DFT results

SrVNO2 (P4mm, #99) was studied in mBJ, where its calculated E_g equals 1.7 eV.

Within HSE06, LiSnAs (P3m1) is found to have a calculated E_g of 0.3 eV.

Within SevenNet-0 (machine-learned potential), NaSrCdBi (F-43m) is found to have a lowest zone-centre optic mode frequency (negative when imaginary) of 36.15 cm-1.

Within PBEsol, CaNi4S4O4 (C2/m, #12) is found to have a D_calc of 4.527 g cm⁻³, an avg. NN distance r_NN of 1.952 Å, a cell parameter a of 10.03 Å, a lattice parameter b of 5.844 Å, a c lattice constant of 7.593 Å and a conventional-cell β of 129.6 °.